DFT results

DFT-PBEsol predicts that Cd2SSe in P-4m2 (-1.6% biaxial strain in the (001) plane) has a strain normal to the (001) plane of 2.303 %.
DFT-PBEsol gives tetragonal ZnNaSb in P4/nmm (-2% isotropic strain within the (001) plane) a strain normal to the (001) plane of 1.452 %.
DFT-PBEsol gives tetragonal AlGaP$_{2}$ in P-4m2 (-2% isotropic strain within the (001) plane) (remark: doubtful) a strain normal to the (001) plane of 1.901 %.
DFT-PBEsol predicts that tetragonal TiSi$_{2}$C$_{3}$ in I-4m2 (+2% isotropic strain within the (001) plane) has a strain normal to the (001) plane of -1.767 %.